According to r2SCAN+rVV10, P42/mnm GeO2(110) on R-3m SrCN2(11-20) has a work of separation of 1.49 J/m², a shortest distance across of 1.90 Å and an interface dipole of 3.84 eV.